Crystal; Space group; System; Functional; Result
tetragonal BaO₂; -; -; HSEsol; theoretical VBM–CBM gap 3.64 eV
ordered Ag₂Te₀.₂₅Se₀.₇₅; P1; -; DFT-r2SCAN; average nearest-neighbor distance around Se (CN = 6) 2.741 Å
TiGa₂MgO₆; R3; -; PBEsol+DMFT; "maximum dynamically screened moment of a d shell in the paramagnetic state 0.000 μ_B; largest equal-time local magnetic moment of any d shell 1.148 μ_B"
Sc₄Ca₃O₉; R3; on the lattice of Sr3Sc4O9; DFT-PBEsol; static dielectric constant ε_0 24.7